DFT results

Compound  Space group  Theory  Lowest zone-center optical phonon frequency (negative if imaginary) [1/cm]
Al2B3N3P2  Cm, no. 8  DFT (PBE)  -110.5
PtGe4  Ccce, no. 68  PET-MAD-S 1.6 (machine-learned potential)  79.31